r²SCAN+rVV10 run on adsorbate-free W (110) facet, surface W atom (bonded to 10 W, and to N of the adsorbate; 0.1 Å above the adsorbate-free surface's top heavy atom; one of 2 alike) beside intact adsorbed NO, surface coverage 0.88 nm⁻² (remark: at best metastable, as a reacted form is lower) finished: shortest W–W bond length = 2.68 Å, longest W–W bond length = 3.20 Å, substrate–adsorbate bond distance d(W–N) = 2.04 Å